## the gas-phase reaction TeH(OSiMe3) → TeH + OSiMe3
a collision-limit estimate on ωB97M-V//PBE0-D3(BJ) results
remark: not checked against measurements; spin-orbit coupling is treated only roughly
maximum possible log10 k∞ at 200 °C, k∞ in s⁻¹: -10.6
maximum possible log10 k∞ at 300 °C, k∞ in s⁻¹: -5.7
maximum possible log10 k∞ at 400 °C, k∞ in s⁻¹: -2.3

## gas-phase reaction Ir(hfac)(CO)2 → Ir(CO)2 + hfac, hfac: hexafluoroacetylacetonato
a collision-limit estimate on ωB97M(2)//PBE0-D3(BJ) results
remark: not checked against measurements; spin-orbit coupling is treated only roughly
maximum possible log10 k∞ at 200 °C, k∞ in s⁻¹: -31.3
maximum possible log10 k∞ at 300 °C, k∞ in s⁻¹: -22.2
maximum possible log10 k∞ at 400 °C, k∞ in s⁻¹: -15.8